formula & case & functional & remark & lower limit of the base-10 logarithm of the rate of uptake on TiN(100) relative to that on Si3N4 at 150 °C & lower limit of the base-10 logarithm of the rate of uptake on TiN(100) relative to that on Si3N4 at 250 °C & lower limit of the base-10 logarithm of the rate of uptake on TiN(100) relative to that on Si3N4 at 350 °C & upper estimate of the log10 relative uptake rate, TiN (100) versus Si3N4, at 150 °C & upper estimate of the log10 relative uptake rate, TiN (100) versus Si3N4, at 250 °C & upper estimate of the log10 relative uptake rate, TiN (100) versus Si3N4, at 350 °C \\
\hline
bare TiN(100) versus amorphous Si3N4 with 4.3 NH2 and 4.3 NH per nm² & initial uptake of tricarbonyl(trimethylenemethane)ruthenium after the inhibitor butanal (100 Pa; a layer with a one-molecule gap in each cell wherever it stays), precursor at 10 Pa & transition-state theory on r²SCAN+rVV10 (no better than guessing on published processes) & this method missed its lab check on sticking probabilities; first steps on ideal surfaces, not a film's selectivity; one patch of a glass that a learned potential made; the limits are for a further step that takes 1 s or no time; the slab has a lower form; this approach missed its lab check on selectivity; uptake on TiN(100) is rough & -17.8 & -14.8 & -12.7 & -13.8 & -9.7 & -8.5 \\